First-principles data

At the hybrid DFT (HSE06) level, LiLa2NbO6 (P21/c, no. 14) ((001) plane strained biaxially by +1.2%) shows a maximum first-shell bond length around lanthanum of 2.787 angstrom and an εzz (z normal to the (001) plane) of -1.167 %.
At the DFT (r2SCAN) level, La2Rh2PdSn3 (Amm2) (-1% biaxial strain in the (001) plane) shows a maximum first-shell bond length around lanthanum of 3.607 angstrom and an εzz (z normal to the (001) plane) of 1.143 %.
At the DFT (r2SCAN) level, La2Pd3Au4 (Fmmm, no. 69) ((100) plane strained biaxially by -3%) shows a maximum first-shell bond length around lanthanum of 3.526 angstrom and an εzz (z normal to the (100) plane) of 2.748 %.